Simulation summary

* AlAu2Y2 [P4/mbm, tetragonal]: DFT (r2SCAN) spectral width of the hyperbolic regime 0.00 eV, average interband ε₂ between 800 and 2500 nm 38
* ZnPdSc2 [P4/mmm, tetragonal]: DFT (r2SCAN) spectral width of the hyperbolic regime 0.00 eV, average interband ε₂ between 800 and 2500 nm 24
* Ni4LaCaGe2 [P-6m2, hexagonal]: DFT (r2SCAN) spectral width of the hyperbolic regime 0.22 eV, average interband ε₂ between 800 and 2500 nm 21
* AuPd4Mg2Sb [R-3m, rhombohedral]: DFT (r2SCAN) spectral width of the hyperbolic regime 0.00 eV, average interband ε₂ between 800 and 2500 nm 27
* Y2AuGa2 [C2/m]: DFT (r2SCAN) spectral width of the hyperbolic regime 0.00 eV, average interband ε₂ between 800 and 2500 nm 36
* Sn3CoFe2 [Cmmm, orthorhombic]: DFT (r2SCAN) spectral width of the hyperbolic regime 0.00 eV, average interband ε₂ between 800 and 2500 nm 35
* Ag4ZrMg3 [P4/mmm, tetragonal]: DFT (r2SCAN) spectral width of the hyperbolic regime 0.00 eV, average interband ε₂ between 800 and 2500 nm 32
* LaMg2P2 [P-3m1]: DFT (r2SCAN) spectral width of the hyperbolic regime 0.85 eV, average interband ε₂ between 800 and 2500 nm 3.9
* ZnNi6B2 [Immm, orthorhombic]: DFT (r2SCAN) spectral width of the hyperbolic regime 0.00 eV, average interband ε₂ between 800 and 2500 nm 58
* Al2Mg10Ba [Fmmm, orthorhombic]: DFT (r2SCAN) spectral width of the hyperbolic regime 0.00 eV, average interband ε₂ between 800 and 2500 nm 67
* InNiMg2 [P63/mmc, hexagonal]: DFT (r2SCAN) spectral width of the hyperbolic regime 0.11 eV, average interband ε₂ between 800 and 2500 nm 21
* Pd9Ti2Ca [P4/mmm, tetragonal]: DFT (r2SCAN) spectral width of the hyperbolic regime 0.00 eV, average interband ε₂ between 800 and 2500 nm 27
* Ho5In3 [I4/mcm]: DFT (r2SCAN) spectral width of the hyperbolic regime 0.00 eV, average interband ε₂ between 800 and 2500 nm 35
* ZnRhMg3 [Pmmn, orthorhombic]: DFT (r2SCAN) spectral width of the hyperbolic regime 0.00 eV, average interband ε₂ between 800 and 2500 nm 35
* In2Sc5 [R-3m, rhombohedral]: DFT (r2SCAN) spectral width of the hyperbolic regime 0.00 eV, average interband ε₂ between 800 and 2500 nm 33
* Pd3Mg2Ba [P6/mmm, hexagonal]: DFT (r2SCAN) spectral width of the hyperbolic regime 0.00 eV, average interband ε₂ between 800 and 2500 nm 25
* Cu6NiSc2 [C2/m, monoclinic]: DFT (r2SCAN) spectral width of the hyperbolic regime 0.00 eV, average interband ε₂ between 800 and 2500 nm 34
* Ag9YCa2 [R-3m, rhombohedral]: DFT (r2SCAN) spectral width of the hyperbolic regime 0.00 eV, average interband ε₂ between 800 and 2500 nm 40
* Al15GaCu4La5 [I4mm, tetragonal]: DFT (r2SCAN) spectral width of the hyperbolic regime 0.00 eV, average interband ε₂ between 800 and 2500 nm 47
* ordered BaAg2In0.5Ga1.5 [P-4m2, tetragonal]: DFT (r2SCAN) spectral width of the hyperbolic regime 0.00 eV, average interband ε₂ between 800 and 2500 nm 36
* Rh7Ru5 [Cmmm, orthorhombic]: DFT (r2SCAN) spectral width of the hyperbolic regime 0.00 eV, average interband ε₂ between 800 and 2500 nm 104
* Y6AsTe2Se3 [C2/m, monoclinic]: r²SCAN+rVV10 spectral width of the hyperbolic regime 0.00 eV, average interband ε₂ between 800 and 2500 nm 28
* Au2AgSb [Pmc21]: DFT (r2SCAN) spectral width of the hyperbolic regime 0.00 eV, average interband ε₂ between 800 and 2500 nm 55
* Sr2Ag [I4/mcm]: DFT (r2SCAN) spectral width of the hyperbolic regime 0.00 eV, average interband ε₂ between 800 and 2500 nm 30
* Al2Ag2Sr [I4/mmm, tetragonal]: DFT (r2SCAN) spectral width of the hyperbolic regime 0.00 eV, average interband ε₂ between 800 and 2500 nm 23
* AgPtCa [Imma, orthorhombic]: DFT (r2SCAN) spectral width of the hyperbolic regime 0.00 eV, average interband ε₂ between 800 and 2500 nm 37
* Zn6Ni [Cmcm, orthorhombic]: DFT (r2SCAN) spectral width of the hyperbolic regime 0.00 eV, average interband ε₂ between 800 and 2500 nm 47
* GaRhYCa [Amm2, orthorhombic]: DFT (r2SCAN) spectral width of the hyperbolic regime 0.00 eV, average interband ε₂ between 800 and 2500 nm 40
* Ga2Cu2MgCa [P-3m1, trigonal]: DFT (r2SCAN) spectral width of the hyperbolic regime 0.86 eV, average interband ε₂ between 800 and 2500 nm 23
* Ga3IrY4 [Pmm2, orthorhombic]: DFT (r2SCAN) spectral width of the hyperbolic regime 0.00 eV, average interband ε₂ between 800 and 2500 nm 34
* Pd4ScCa3 [P4/mmm, tetragonal]: DFT (r2SCAN) spectral width of the hyperbolic regime 0.00 eV, average interband ε₂ between 800 and 2500 nm 39
* GaCa3P [Pnma, orthorhombic]: r²SCAN+rVV10 spectral width of the hyperbolic regime 0.65 eV, average interband ε₂ between 800 and 2500 nm 12